Calculated properties

We ran WC on NaAgGa2Te4 in I-4 and found that its calculated smallest direct gap is 0.696 eV. We ran SOGGA11-X on Co2SbAsSe2 in No. 4 (on the lattice of Co2SbAsS2) and found that its calculated smallest direct gap is 3.258 eV.